Calculated properties

- single gas-phase pair of neutral Li and Sb atoms, lowest-lying state found, measured from the free-atom dissociation limit: scalar-relativistic r2SCAN (remark: not checked against measurements) interatomic potential at 0.1 Å 10195.3 eV, interatomic potential at 0.125 Å 7036.4 eV, interatomic potential at 0.15 Å 5133.5 eV, interatomic potential at 0.2 Å 3058.6 eV, interatomic potential at 0.25 Å 1959.6 eV, interatomic potential at 0.3 Å 1300.5 eV
- single gas-phase pair of neutral K and Ir atoms, lowest-lying state found, measured from the free-atom dissociation limit: scalar-relativistic LDA (remark: not checked against measurements) interatomic potential at 0.3 Å 8374.1 eV, interatomic potential at 0.35 Å 5610.2 eV, interatomic potential at 0.4 Å 3866.8 eV, interatomic potential at 0.45 Å 2720.7 eV, interatomic potential at 0.5 Å 1960.7 eV, interatomic potential at 0.6 Å 1087.9 eV
- an isolated pair of neutral K and Hf atoms, lowest electronic state found, relative to the separate atoms: scalar-relativistic LDA (remark: not checked against measurements; lacks spin-orbit coupling, which matters here) interatomic potential at 2.8 Å -0.404 eV, interatomic potential at 3 Å -0.576 eV
- single gas-phase pair of neutral He and La atoms, lowest-lying state found, measured from the free-atom dissociation limit: scalar-relativistic PBE0 (remark: not checked against measurements) interatomic potential at 0.35 Å 669.7 eV, interatomic potential at 0.4 Å 485.5 eV, interatomic potential at 0.45 Å 363.4 eV, interatomic potential at 0.5 Å 277.9 eV, interatomic potential at 0.6 Å 167.4 eV, interatomic potential at 0.7 Å 103.1 eV
- single gas-phase pair of neutral Ge and Ir atoms, lowest-lying state found, measured from the free-atom dissociation limit: scalar-relativistic PBE0 (remark: not checked against measurements) interatomic potential at 0.8 Å 494.0 eV, interatomic potential at 0.9 Å 301.0 eV
- an isolated pair of neutral Y and Bi atoms, lowest electronic state found, relative to the separate atoms: scalar-relativistic Hartree-Fock (remark: not checked against measurements) interatomic potential at 0.35 Å 10921.2 eV, interatomic potential at 0.4 Å 7533.1 eV, interatomic potential at 0.45 Å 5283.1 eV, interatomic potential at 0.5 Å 3789.4 eV, interatomic potential at 0.6 Å 2100.6 eV, interatomic potential at 0.7 Å 1244.5 eV
- single gas-phase pair of neutral Na and Tl atoms, lowest-lying state found, measured from the free-atom dissociation limit: scalar-relativistic Hartree-Fock (remark: not checked against measurements) interatomic potential at 0.25 Å 8509.1 eV, interatomic potential at 0.3 Å 5469.5 eV, interatomic potential at 0.35 Å 3696.7 eV, interatomic potential at 0.4 Å 2594.0 eV, interatomic potential at 0.45 Å 1864.4 eV, interatomic potential at 0.5 Å 1361.8 eV
- single gas-phase pair of neutral Ca and Os atoms, lowest-lying state found, measured from the free-atom dissociation limit: scalar-relativistic PBE0 (remark: not checked against measurements) interatomic potential at 0.7 Å 643.3 eV, interatomic potential at 0.8 Å 376.5 eV, interatomic potential at 0.9 Å 223.8 eV
- single gas-phase pair of neutral O and Fe atoms, lowest-lying state found, measured from the free-atom dissociation limit: scalar-relativistic ωB97M-V (remark: not checked against measurements) interatomic potential at 0.9 Å 35.09 eV, interatomic potential at 1 Å 19.08 eV, interatomic potential at 1.1 Å 9.412 eV, interatomic potential at 1.2 Å 3.099 eV, interatomic potential at 1.3 Å -0.739 eV, interatomic potential at 1.4 Å -2.768 eV
- single gas-phase pair of neutral O and F atoms, lowest-lying state found, measured from the free-atom dissociation limit: scalar-relativistic MP2 (remark: not checked against measurements) interatomic potential at 0.3 Å 770.6 eV, interatomic potential at 0.35 Å 534.6 eV, interatomic potential at 0.4 Å 374.2 eV, interatomic potential at 0.45 Å 264.8 eV, interatomic potential at 0.5 Å 187.6 eV, interatomic potential at 0.6 Å 94.90 eV
- an isolated pair of neutral Cd and Lu atoms, lowest electronic state found, relative to the separate atoms: scalar-relativistic PBE0 (remark: not checked against measurements) interatomic potential at 1.5 Å 31.23 eV, interatomic potential at 1.6 Å 21.48 eV, interatomic potential at 1.8 Å 10.50 eV, interatomic potential at 2 Å 5.295 eV, interatomic potential at 2.2 Å 2.497 eV, interatomic potential at 2.4 Å 0.987 eV
- single gas-phase pair of neutral Be and Hg atoms, lowest-lying state found, measured from the free-atom dissociation limit: scalar-relativistic r2SCAN (remark: not checked against measurements) interatomic potential at 0.15 Å 9241.3 eV, interatomic potential at 0.2 Å 5122.8 eV, interatomic potential at 0.25 Å 3161.6 eV, interatomic potential at 0.3 Å 2087.9 eV, interatomic potential at 0.35 Å 1428.3 eV, interatomic potential at 0.4 Å 1002.3 eV
- an isolated pair of neutral Se and Xe atoms, lowest electronic state found, relative to the separate atoms: scalar-relativistic MP2 (remark: not checked against measurements) interatomic potential at 2.4 Å 0.946 eV, interatomic potential at 2.6 Å 0.812 eV, interatomic potential at 2.8 Å 0.554 eV, interatomic potential at 3 Å 0.260 eV, interatomic potential at 3.25 Å 0.082 eV, interatomic potential at 3.5 Å 0.008 eV
- single gas-phase pair of neutral Be and Au atoms, lowest-lying state found, measured from the free-atom dissociation limit: scalar-relativistic PBE0 (remark: not checked against measurements) interatomic potential at 0.15 Å 9144.1 eV, interatomic potential at 0.2 Å 5056.9 eV, interatomic potential at 0.25 Å 3108.7 eV, interatomic potential at 0.3 Å 2047.8 eV, interatomic potential at 0.35 Å 1398.6 eV, interatomic potential at 0.4 Å 978.7 eV
- single gas-phase pair of neutral B and Al atoms, lowest-lying state found, measured from the free-atom dissociation limit: scalar-relativistic CCSD(T) (remark: not checked against measurements) interatomic potential at 0.7 Å 76.07 eV, interatomic potential at 0.8 Å 50.17 eV, interatomic potential at 0.9 Å 34.71 eV, interatomic potential at 1 Å 24.56 eV, interatomic potential at 1.1 Å 17.10 eV, interatomic potential at 1.2 Å 11.57 eV
- single gas-phase pair of neutral Li and Y atoms, lowest-lying state found, measured from the free-atom dissociation limit: scalar-relativistic Hartree-Fock (remark: not checked against measurements) interatomic potential at 0.8 Å 75.14 eV, interatomic potential at 0.9 Å 50.96 eV, interatomic potential at 1 Å 34.70 eV, interatomic potential at 1.1 Å 23.63 eV, interatomic potential at 1.2 Å 16.16 eV, interatomic potential at 1.3 Å 11.16 eV
- single gas-phase pair of neutral Mo and Tc atoms, lowest-lying state found, measured from the free-atom dissociation limit: scalar-relativistic MP2 (remark: not checked against measurements) interatomic potential at 0.45 Å 3622.8 eV, interatomic potential at 0.5 Å 2615.5 eV, interatomic potential at 0.6 Å 1477.6 eV, interatomic potential at 0.7 Å 879.5 eV, interatomic potential at 0.9 Å 302.6 eV, interatomic potential at 1 Å 176.0 eV
- an isolated pair of neutral Nb and Lu atoms, lowest electronic state found, relative to the separate atoms: scalar-relativistic r2SCAN (remark: not checked against measurements) interatomic potential at 0.8 Å 578.5 eV, interatomic potential at 0.9 Å 347.1 eV, interatomic potential at 1 Å 209.9 eV, interatomic potential at 1.1 Å 128.8 eV, interatomic potential at 1.2 Å 80.18 eV, interatomic potential at 1.3 Å 50.22 eV
- single gas-phase pair of neutral Se and Pd atoms, lowest-lying state found, measured from the free-atom dissociation limit: scalar-relativistic CCSD(T) (remark: not checked against measurements) interatomic potential at 1.6 Å 7.111 eV, interatomic potential at 1.8 Å 0.473 eV, interatomic potential at 2 Å -1.898 eV
- single gas-phase pair of neutral Ag and Pt atoms, lowest-lying state found, measured from the free-atom dissociation limit: scalar-relativistic LDA (remark: not checked against measurements; lacks spin-orbit coupling, which matters here) interatomic potential at 1.1 Å 174.9 eV, interatomic potential at 1.2 Å 111.8 eV, interatomic potential at 1.3 Å 70.93 eV, interatomic potential at 1.4 Å 44.45 eV, interatomic potential at 1.5 Å 27.31 eV, interatomic potential at 1.6 Å 16.16 eV
- single gas-phase pair of neutral Mg and Ca atoms, lowest-lying state found, measured from the free-atom dissociation limit: scalar-relativistic ωB97M-V (remark: not checked against measurements) interatomic potential at 2.6 Å 1.389 eV, interatomic potential at 2.8 Å 0.813 eV, interatomic potential at 3 Å 0.450 eV, interatomic potential at 3.25 Å 0.185 eV, interatomic potential at 3.5 Å 0.045 eV
- single gas-phase pair of neutral Cr and Mn atoms, lowest-lying state found, measured from the free-atom dissociation limit: scalar-relativistic PBE0 (remark: not checked against measurements) interatomic potential at 0.2 Å 11080.2 eV, interatomic potential at 0.25 Å 6751.2 eV, interatomic potential at 0.3 Å 4315.7 eV, interatomic potential at 0.35 Å 2901.4 eV, interatomic potential at 0.4 Å 2045.9 eV, interatomic potential at 0.45 Å 1491.4 eV
- single gas-phase pair of neutral Ar and Pd atoms, lowest-lying state found, measured from the free-atom dissociation limit: scalar-relativistic MP2 (remark: not checked against measurements) interatomic potential at 1.3 Å 30.17 eV, interatomic potential at 1.4 Å 19.40 eV, interatomic potential at 1.5 Å 12.26 eV, interatomic potential at 1.6 Å 7.551 eV, interatomic potential at 1.8 Å 2.569 eV, interatomic potential at 2 Å 0.670 eV
- an isolated pair of neutral Ag and Bi atoms, lowest electronic state found, relative to the separate atoms: scalar-relativistic Hartree-Fock (remark: not checked against measurements; lacks spin-orbit coupling, which matters here) interatomic potential at 1.2 Å 147.5 eV, interatomic potential at 1.3 Å 96.03 eV, interatomic potential at 1.4 Å 62.93 eV, interatomic potential at 1.5 Å 41.42 eV, interatomic potential at 1.6 Å 27.22 eV, interatomic potential at 1.8 Å 11.74 eV
- an isolated pair of neutral N and Mg atoms, lowest electronic state found, relative to the separate atoms: scalar-relativistic PBE0 (remark: not checked against measurements) interatomic potential at 0.07 Å 10906.5 eV, interatomic potential at 0.1 Å 6478.7 eV, interatomic potential at 0.125 Å 4547.1 eV, interatomic potential at 0.15 Å 3353.3 eV, interatomic potential at 0.2 Å 2032.8 eV, interatomic potential at 0.25 Å 1339.9 eV
- an isolated pair of neutral In and Pt atoms, lowest electronic state found, relative to the separate atoms: scalar-relativistic MP2 (remark: not checked against measurements) interatomic potential at 0.9 Å 481.6 eV, interatomic potential at 1 Å 305.2 eV
- isolated system of two neutral rhenium atoms, lowest-lying state found, measured from the free-atom dissociation limit: scalar-relativistic CCSD(T) (remark: not checked against measurements; lacks spin-orbit coupling, which matters here; less sure, as one determinant describes the pair poorly) interatomic potential at 1.2 Å 100.6 eV
- single gas-phase pair of neutral O and Bi atoms, lowest-lying state found, measured from the free-atom dissociation limit: scalar-relativistic ωB97M-V (remark: not checked against measurements) interatomic potential at 0.2 Å 10445.4 eV, interatomic potential at 0.25 Å 6500.6 eV, interatomic potential at 0.3 Å 4209.0 eV, interatomic potential at 0.35 Å 2847.4 eV, interatomic potential at 0.4 Å 2003.3 eV, interatomic potential at 0.45 Å 1448.9 eV
- an isolated pair of neutral Al and In atoms, lowest electronic state found, relative to the separate atoms: scalar-relativistic r2SCAN (remark: not checked against measurements) interatomic potential at 1.8 Å 3.499 eV, interatomic potential at 2 Å 0.633 eV, interatomic potential at 2.2 Å -0.753 eV, interatomic potential at 2.4 Å -1.324 eV
- single gas-phase pair of neutral Na and W atoms, lowest-lying state found, measured from the free-atom dissociation limit: scalar-relativistic ωB97M-V (remark: not checked against measurements; lacks spin-orbit coupling, which matters here) interatomic potential at 2.6 Å -1.077 eV
- single gas-phase pair of neutral H and Al atoms, lowest-lying state found, measured from the free-atom dissociation limit: scalar-relativistic Hartree-Fock (remark: not checked against measurements) interatomic potential at 0.25 Å 217.0 eV, interatomic potential at 0.3 Å 149.7 eV, interatomic potential at 0.35 Å 109.1 eV, interatomic potential at 0.4 Å 83.06 eV, interatomic potential at 0.45 Å 65.28 eV, interatomic potential at 0.5 Å 52.31 eV
- single gas-phase pair of neutral Mn and Fe atoms, lowest-lying state found, measured from the free-atom dissociation limit: scalar-relativistic MP2 (remark: not checked against measurements; less sure, as one determinant describes the pair poorly; far from CCSD(T), as second order isn't enough) interatomic potential at 1.3 Å 3.120 eV, interatomic potential at 1.4 Å -1.028 eV, interatomic potential at 1.5 Å -6.642 eV, interatomic potential at 1.6 Å 1.979 eV